First-principles data

r²SCAN gives a zirconium atom occupying a lanthanum lattice site in hexagonal lanthanum oxide (spin-polarized, total moment 0 μB at charge state +1 and 1 μB at charge state 0, not the lowest-energy structure but a metastable one at charge state +1) (remark: such energies were too low in their lab check) a vertical photoionization energy (electron release from charge 0) of 1.22 eV.

r²SCAN predicts that Sr on Hf's site in monoclinic HfO2 (P21/c) (net spin 1 μB at charge -1 and 0 μB at charge -2) (remark: one charge is never the lowest (negative U); the host also self-traps holes; such energies were too low in their lab check) has a vertical photoionization energy (hole release from charge -1) of 1.85 eV.

HSE06 gives a molybdenum atom occupying an indium lattice site in cubic indium oxide (In site with O coordination number 6 and average bond distance 2.19 Å, supercell moment 1 μB for charge +2, 2 μB for charge +1, metastable atomic arrangement for charge +2) (remark: such energies were too low in their lab check) a vertical photoionization energy (electron release from charge +1) of 1.33 eV.

HSE06 predicts that a defect pair of the indium vacancy and the oxygen vacancy in IGZO (InGaZnO4) (P2/m, monoclinic) (ordered cations, In-site coordination 6 O (2.19 Å mean) and O-site coordination 3 In + 1 Zn (2.12 Å mean), magnetic moment 1 μB at charge +2 and 2 μB at charge +1, metastable structure in charge state +1) (remark: one charge is never the lowest (negative U); such energies were too low in their lab check) has a vertical photoionization energy (electron release from charge +1) of 1.03 eV and a vertical emission energy if radiative (hole capture at charge +1) of 1.99 eV.

r²SCAN gives a nitrogen interstitial in monoclinic gallium oxide (spin-polarized, total moment 1 μB at charge state 0 and 0 μB at charge state -1, not the lowest-energy structure but a metastable one at charge state 0) (remark: such energies were too low in their lab check) a vertical photoionization energy (electron release from charge -1) of 2.45 eV.

DD-r²SCAN gives the silicon vacancy in sinoite (disilicon dinitride oxide) (spin-polarized, total moment 0 μB at charge state -2 and 1 μB at charge state -3, not the lowest-energy structure but a metastable one at charge state -2) (remark: a lower electronic state was found; such values missed their lab check) a vertical photoionization energy (electron release from charge -3) of 6.16 eV and a vertical emission energy if radiative (hole capture at charge -3) of 1.88 eV.

r²SCAN gives a cobalt interstitial in α-alumina (net spin moment: 0 μB for charge -1, 1 μB for charge -2) (remark: a lower electronic state was found; one charge would lose its carrier to a band; such energies were too low in their lab check) a vertical photoionization energy (electron release from charge -2) of 3.28 eV and a vertical emission energy if radiative (hole capture at charge -2) of 3.88 eV.

r²SCAN gives a rhenium atom occupying a silicon lattice site in quartz (silica) (P3_221, trigonal) (spin-polarized, total moment 4 μB at charge state -1 and 3 μB at charge state -2, not the lowest-energy structure but a metastable one at charge state -2) (remark: the spin is unsure; a lower electronic state was found; such energies were too low in their lab check) a vertical photoionization energy (electron release from charge -2) of 3.08 eV and a vertical emission energy if radiative (hole capture at charge -2) of 3.52 eV.

HISS gives an indium atom occupying a zirconium lattice site in baddeleyite (zirconia) (net spin moment: 2 μB for charge +1, 1 μB for charge 0) (remark: the same atoms are lower as another defect; the host also self-traps holes; such values missed their lab check) a vertical photoionization energy (hole release from charge +1) of 2.34 eV.

HISS predicts that interstitial C next to interstitial H in diamond cubic Si (Fd-3m) (net spin 1 μB at charge 0 and 0 μB at charge -1) (remark: such values missed their lab check) has a vertical photoionization energy (electron release from charge -1) of 0.29 eV and a vertical emission energy if radiative (hole capture at charge -1) of 1.13 eV.

r²SCAN gives a defect pair of a carbon-on-silicon antisite defect and a hydrogen interstitial in 4H-silicon carbide (Si(k) site, total magnetization 1 μ_B (q = 0) and 0 μ_B (q = -1)) (remark: such energies were too low in their lab check) a vertical photoionization energy (electron release from charge -1) of 1.13 eV and a vertical emission energy if radiative (hole capture at charge -1) of 1.48 eV.

HSE06 predicts that interstitial C in wurtzite AlN (P63mc) (net spin 1 μB at charge -1 and 0 μB at charge -2, in a metastable form at charge -2) (remark: such energies were too low in their lab check) has a vertical photoionization energy (electron release from charge -2) of 1.96 eV and a vertical emission energy if radiative (hole capture at charge -2) of 3.63 eV.

r²SCAN gives a manganese interstitial in diamond-cubic germanium (net spin moment: 5 μB for charge +2, 4 μB for charge +1) (remark: such energies were too low in their lab check) a vertical photoionization energy (electron release from charge +1) of 0.33 eV and a vertical emission energy if radiative (hole capture at charge +1) of 0.11 eV.

HSE06 predicts that a lead atom occupying a gallium lattice site in wurtzite gallium nitride (P6_3mc, hexagonal) (net spin moment: 1 μB for charge 0, 0 μB for charge -1) (remark: such energies were too low in their lab check) has a vertical photoionization energy (electron release from charge -1) of 0.80 eV and a vertical emission energy if radiative (hole capture at charge -1) of 2.41 eV.

HSE06 predicts that a rhodium interstitial in β-silicon nitride (P6_3/m, hexagonal) (net spin moment: 0 μB for charge -1, 1 μB for charge -2) (remark: one charge is never the lowest (negative U); such energies were too low in their lab check) has a vertical photoionization energy (electron release from charge -2) of 1.21 eV and a vertical emission energy if radiative (hole capture at charge -2) of 4.56 eV.

r²SCAN predicts that the oxygen vacancy in hafnium silicate (HfSiO4) (I4_1/amd, tetragonal) (net spin moment: 0 μB for charge -2, 1 μB for charge -3) (remark: the spin is unsure; a lower electronic state was found; such energies were too low in their lab check) has a vertical photoionization energy (electron release from charge -3) of 1.12 eV and a vertical emission energy if radiative (hole capture at charge -3) of 4.87 eV.